DFT results

tetragonal Sc3CuAl2 (P4/mmm), (101) facet, t_film = 6.1 Å
functional: PBEsol
vacuum work function: 3.83 eV

Mg3VRh4 (P4/mmm), (110) surface, 6.5 Å film
functional: HSE06
remark: doubtful
vacuum work function: 4.27 eV

Ta4SnC2P, film, in (11-20) orientation,, ~8 Å thick, indexed on the ordered crystal's axes, outermost Sn replaced by Al
functional: HSE06
vacuum work function: 4.09 eV

hexagonal La2CrAl3 (P63/mmc), (10-10) facet, t_film = 4.9 Å
functional: PBEsol+SOC
vacuum work function: 2.80 eV

tetragonal MgNi2P2 (I4/mmm), (100) facet, t_film = 5.7 Å
functional: r2SCAN
vacuum work function: 4.49 eV

Zr3Sn, (001) film, about 10 Å thick
functional: PBEsol
vacuum work function: 4.15 eV

hexagonal Ta2RuN3 (P-62m), (10-10) facet, t_film = 4.4 Å
functional: HSE12
vacuum work function: 4.70 eV

rhombohedral SrNiSi2 (R-3m), (10-10) facet, t_film = 4.5 Å
functional: TM
vacuum work function: 3.37 eV